{"compound": "ZnHgGe2P4", "space_group": "I-4, No. 82", "method": "r²SCAN+rVV10", "weighted surface energy of the Wulff shape [J/m^2]": 0.91, "percentage area of the main crystallographic form in the equilibrium habit [%]": 29, "flatness of the Wulff polyhedron": 1, "elongation of the Wulff shape": 1.07, "Wadell sphericity of the Wulff polyhedron": 0.96, "energy of formation of a 5 nm nanocrystal [eV/atom]": 0.015}
{"compound": "A15 Nb", "method": "r2SCAN", "weighted surface energy of the Wulff shape [J/m^2]": 2.18, "flatness of the Wulff polyhedron": 1, "elongation of the Wulff shape": 1, "Wadell sphericity of the Wulff polyhedron": 0.98, "energy of formation of a 5 nm nanocrystal [eV/atom]": 0.411, "lab value": "Nb (Im-3m): mean surface energy 2.21 J/m² (at melting point, in vacuum, zero creep)"}
{"compound": "Sc2S3", "space_group": "Fddd, No. 70", "method": "r²SCAN+rVV10", "weighted surface energy of the Wulff shape [J/m^2]": 0.71, "percentage area of the main crystallographic form in the equilibrium habit [%]": 49, "flatness of the Wulff polyhedron": 1.12, "elongation of the Wulff shape": 1.05, "Wadell sphericity of the Wulff polyhedron": 0.84, "energy of formation of a 5 nm nanocrystal [eV/atom]": -2.081}
{"compound": "ReLiO4", "space_group": "P-1, No. 2", "method": "r2SCAN", "weighted surface energy of the Wulff shape [J/m^2]": 0.13, "percentage area of the main crystallographic form in the equilibrium habit [%]": 36, "flatness of the Wulff polyhedron": 1.13, "elongation of the Wulff shape": 1.71, "Wadell sphericity of the Wulff polyhedron": 0.81, "energy of formation of a 5 nm nanocrystal [eV/atom]": -1.971}
{"compound": "Co2BaP2", "space_group": "I4/mmm, No. 139", "system": "face: (0 0 1)", "method": "r2SCAN", "weighted surface energy of the Wulff shape [J/m^2]": 0.96, "flatness of the Wulff polyhedron": 1.44, "elongation of the Wulff shape": 1, "energy of formation of a 5 nm nanocrystal [eV/atom]": -0.719, "area fraction of {001} facets in the Wulff shape [%]": 15}
{"compound": "Nb2O5", "space_group": "C2/c, No. 15", "method": "r2SCAN", "weighted surface energy of the Wulff shape [J/m^2]": 0.74, "percentage area of the main crystallographic form in the equilibrium habit [%]": 38, "flatness of the Wulff polyhedron": 1.34, "elongation of the Wulff shape": 1.15, "Wadell sphericity of the Wulff polyhedron": 0.86, "energy of formation of a 5 nm nanocrystal [eV/atom]": -2.793}
{"compound": "Zr3In2N2", "space_group": "R-3m", "method": "r2SCAN", "weighted surface energy of the Wulff shape [J/m^2]": 0.75, "flatness of the Wulff polyhedron": 2.01, "elongation of the Wulff shape": 1, "Wadell sphericity of the Wulff polyhedron": 0.79, "energy of formation of a 5 nm nanocrystal [eV/atom]": -1.067}
{"compound": "SnCs2S3", "space_group": "C2/m, No. 12", "method": "r²SCAN+rVV10", "weighted surface energy of the Wulff shape [J/m^2]": 0.23, "percentage area of the main crystallographic form in the equilibrium habit [%]": 33, "flatness of the Wulff polyhedron": 1.2, "elongation of the Wulff shape": 1.24, "Wadell sphericity of the Wulff polyhedron": 0.89, "energy of formation of a 5 nm nanocrystal [eV/atom]": -1.091}
{"compound": "Ti4Nb2SnB10S2", "space_group": "P-6m2", "method": "r2SCAN", "weighted surface energy of the Wulff shape [J/m^2]": 0.60, "elongation of the Wulff shape": 1}
{"compound": "Sn2ZnHgP4", "space_group": "I-4, No. 82", "method": "r²SCAN+rVV10", "weighted surface energy of the Wulff shape [J/m^2]": 0.83, "percentage area of the main crystallographic form in the equilibrium habit [%]": 28, "flatness of the Wulff polyhedron": 1, "elongation of the Wulff shape": 1.14, "Wadell sphericity of the Wulff polyhedron": 0.97, "energy of formation of a 5 nm nanocrystal [eV/atom]": 0.023}
{"compound": "ZnBa2Se3", "space_group": "Pnma, No. 62", "method": "r²SCAN+rVV10", "weighted surface energy of the Wulff shape [J/m^2]": 0.57, "percentage area of the main crystallographic form in the equilibrium habit [%]": 32, "flatness of the Wulff polyhedron": 1.05, "elongation of the Wulff shape": 1.09, "Wadell sphericity of the Wulff polyhedron": 0.92, "energy of formation of a 5 nm nanocrystal [eV/atom]": -1.754}
{"compound": "Mg15Cs2H32", "space_group": "C2/m, No. 12", "method": "r²SCAN+rVV10", "weighted surface energy of the Wulff shape [J/m^2]": 0.28, "percentage area of the main crystallographic form in the equilibrium habit [%]": 64, "flatness of the Wulff polyhedron": 3.19, "elongation of the Wulff shape": 1.06, "Wadell sphericity of the Wulff polyhedron": 0.70, "energy of formation of a 5 nm nanocrystal [eV/atom]": -0.233}
{"compound": "AlPt8Ti7Si8", "space_group": "F-43m, No. 216", "system": "face: (2 2 1)", "method": "r2SCAN", "weighted surface energy of the Wulff shape [J/m^2]": 1.82, "flatness of the Wulff polyhedron": 1, "elongation of the Wulff shape": 1, "Wadell sphericity of the Wulff polyhedron": 0.92, "energy of formation of a 5 nm nanocrystal [eV/atom]": -0.749}
{"compound": "BiSb2AsO6", "space_group": "P-1, No. 2", "method": "r2SCAN", "weighted surface energy of the Wulff shape [J/m^2]": 0.18, "percentage area of the main crystallographic form in the equilibrium habit [%]": 42, "flatness of the Wulff polyhedron": 2.45, "elongation of the Wulff shape": 2.23, "energy of formation of a 5 nm nanocrystal [eV/atom]": -1.314}
{"compound": "Heusler SnPd2Sc", "method": "r2SCAN", "weighted surface energy of the Wulff shape [J/m^2]": 1.25, "flatness of the Wulff polyhedron": 1, "elongation of the Wulff shape": 1, "Wadell sphericity of the Wulff polyhedron": 0.94, "energy of formation of a 5 nm nanocrystal [eV/atom]": -0.713}
{"compound": "AcPaHf2N4", "space_group": "R-3m", "method": "r2SCAN", "weighted surface energy of the Wulff shape [J/m^2]": 1.26, "percentage area of the main crystallographic form in the equilibrium habit [%]": 45, "flatness of the Wulff polyhedron": 1.22, "elongation of the Wulff shape": 1, "Wadell sphericity of the Wulff polyhedron": 0.89, "energy of formation of a 5 nm nanocrystal [eV/atom]": -1.540}